DFT results

1. pyrite-type OsS2 (Pa-3): vdW-DF (remark: doubtful) density of electronic states g(E) within roughly 0.4 eV on either side of the Fermi level 0.077 states/eV per atom
2. hexagonal Na₂V₃S₆Te (#189), +3.38% shear strain between [0001] and [1-100]: DFT-LDA density of electronic states g(E) within roughly 0.4 eV on either side of the Fermi level 0.388 states/eV per atom, energy relative to the unstrained structure 0.643 meV/atom, τ 0.348 GPa
3. monoclinic Al₂B₄N₃P₃ (#8), -2% biaxial strain in the (001) plane: DFT-LDA density of electronic states g(E) within roughly 0.4 eV on either side of the Fermi level 0.090 states/eV per atom
4. Ni4SiGe3 (Pmn21): DFT-LDA density of electronic states g(E) within roughly 0.4 eV on either side of the Fermi level 0.292 states/eV per atom
5. Si5C7 (Cm), +0.5% biaxial strain in the (010) plane: DFT (r2SCAN) density of electronic states g(E) within roughly 0.4 eV on either side of the Fermi level 0.087 states/eV per atom, energy relative to the unstrained structure 0.694 meV/atom, mean biaxial stress (tension positive) 2.060 GPa
6. orthorhombic SrZn₂ (#65): DFT (PBEsol) density of electronic states g(E) within roughly 0.4 eV on either side of the Fermi level 0.697 states/eV per atom
7. NbW3Se8 (Pmm2), -3% uniaxial strain along [100], other dimensions held: PBE+D3(BJ) density of electronic states g(E) within roughly 0.4 eV on either side of the Fermi level 0.282 states/eV per atom, energy relative to the unstrained structure 12.02 meV/atom, uniaxial stress (+ tensile, − compressive) -6.449 GPa
8. hexagonal La₅Pb₃ (#193), +2.4% biaxial strain in the (0001) plane: revPBE density of electronic states g(E) within roughly 0.4 eV on either side of the Fermi level 1.155 states/eV per atom
9. trigonal ordered W₀.₅Mo₀.₅TaS₄ (#156), -0.5% biaxial strain in the (0001) plane: DFT (r2SCAN) (remark: doubtful) density of electronic states g(E) within roughly 0.4 eV on either side of the Fermi level 0.304 states/eV per atom
10. monoclinic ordered Zr₀.₅Ti₀.₅VCo₂Si₂ (#6), +1% biaxial strain in the (001) plane: DFT (r2SCAN) density of electronic states g(E) within roughly 0.4 eV on either side of the Fermi level 0.713 states/eV per atom, energy relative to the unstrained structure 2.807 meV/atom, mean biaxial stress (tension positive) 3.465 GPa
11. monoclinic ordered W₀.₅Mo₀.₅Se₀.₂₅Te₁.₇₅ (#6): DFT (PBEsol) density of electronic states g(E) within roughly 0.4 eV on either side of the Fermi level 0.305 states/eV per atom
12. orthorhombic RuIr₂VO₈ (#35), on the lattice of RuIr2NbO8: PBE+U density of electronic states g(E) within roughly 0.4 eV on either side of the Fermi level 0.577 states/eV per atom, DOS spin polarization near EF 12.80 %, highest spin moment of any atom 0.216 μB
13. W3Mo2Si10 (Fmmm), +3.6% shear strain between [100] and [001]: DFT (PBEsol) density of electronic states g(E) within roughly 0.4 eV on either side of the Fermi level 0.134 states/eV per atom, energy relative to the unstrained structure 8.086 meV/atom, τ 5.460 GPa
14. Lu2Ni3Si5 (Ibam), -1% uniaxial strain along [010]: DFT (r2SCAN) density of electronic states g(E) within roughly 0.4 eV on either side of the Fermi level 0.257 states/eV per atom
15. monoclinic NbO₂ (#12), -1.2% biaxial strain in the (100) plane: DFT (PBEsol) density of electronic states g(E) within roughly 0.4 eV on either side of the Fermi level 0.306 states/eV per atom, energy relative to the unstrained structure 2.209 meV/atom, mean biaxial stress (tension positive) -2.311 GPa
16. monoclinic NbW₂MoS₅Te₃ (#6), -3% biaxial strain in the (001) plane: rev-vdW-DF2 density of electronic states g(E) within roughly 0.4 eV on either side of the Fermi level 0.356 states/eV per atom, energy relative to the unstrained structure 22.94 meV/atom, mean biaxial stress (tension positive) -6.279 GPa